Fe on Ga's site with added H near the interface of amorphous SiO2 on amorphous InGaZnO4, 2.6 Å into the amorphous InGaZnO4 from interface 1
functional: TASK
remark: one site in one model; shallow levels aren't counted
Fermi-level-independent charge state in the band gap of amorphous InGaZnO4: 1 e